First-principles data

an O vacancy with 2 N in place of 2 O beside it near the interface of Al2SiO5 on GaN(0001), 0.8 Å into the amorphous Al2SiO5 from interface 1, the Ga face, (0001), of GaN against Al2SiO5 by DFT-HSE06 (remark: one site in one model; a lower structure may be missing; involves a charge at which two N have bonded as N2 or its anion; the defect moves or rebonds away from this site; includes a wider rearrangement of the stack; an unsure charge correction; not checked against measurements) -> passivation reaction energy (negative if exothermic) exchanging atoms with N2 molecules and O2 molecules (Fermi level at mid-gap of GaN) 7.57 eV
an O vacancy with 2 N in place of 2 O beside it near the interface of Al2O3 on cation-terminated In0.5Ga0.5As(001), 0.1 Å into the In0.5Ga0.5As from interface 1, the upper cation-terminated (001) face of In0.5Ga0.5As against Al2O3 by HISS (remark: one site in one model; not checked against measurements) -> passivation reaction energy (negative if exothermic) exchanging atoms with N2 molecules and O2 molecules (Fermi level at mid-gap of In0.5Ga0.5As) 8.88 eV
V_O complex with 2 N replacing 2 neighboring O, near the a-Al2O3/a-InGa3Zn2O8 interface, 0.3 angstroms inside the InGa3Zn2O8 (amorphous) from interface 1 by DFT-r2SCAN (remark: one site in one model; includes a wider rearrangement of the stack; a lower structure may be missing; involves a charge at which two N have bonded as N2 or its anion; the defect moves or rebonds away from this site; an unsure charge correction; not checked against measurements) -> passivation reaction energy (negative if exothermic) exchanging atoms with N2 molecules and O2 molecules (Fermi level at mid-gap of amorphous InGa3Zn2O8) 7.46 eV
V_O complex with 2 N replacing 2 neighboring O, near the a-Al2O3/a-InGaZnO4 interface, 2.4 angstroms inside the InGaZnO4 (amorphous) from interface 1 by HISS (remark: one site in one model; a nearby site is lower; a lower state of another sort isn't counted; a lower structure may be missing; involves a charge at which two N have bonded as N2 or its anion; the defect moves or rebonds away from this site; includes a wider rearrangement of the stack; not checked against measurements) -> passivation reaction energy (negative if exothermic) exchanging atoms with N2 molecules and O2 molecules (Fermi level at mid-gap of amorphous InGaZnO4) 3.28 eV